First-principles data

MgZn3S4 (P-43m) by r²SCAN+rVV10 -> volumetric mass density 3.60 g/cm^3, ΔE vs. competing phases 26 meV atom⁻¹, atomisation energy per atom 3.51 eV atom⁻¹
Tb2Hf2O5Se2 (I4/mmm) by r2SCAN -> volumetric mass density 7.99 g/cm^3, ΔE vs. competing phases 21 meV atom⁻¹
BaMgO2 (P3121) by r2SCAN -> volumetric mass density 4.74 g/cm^3, ΔE vs. competing phases 55 meV atom⁻¹, atomisation energy per atom 5.17 eV atom⁻¹
Ra2Mg(BO3)2 (R-3m) by r2SCAN -> volumetric mass density 6.78 g/cm^3, ΔE vs. competing phases -22 meV atom⁻¹, atomisation energy per atom 6.03 eV atom⁻¹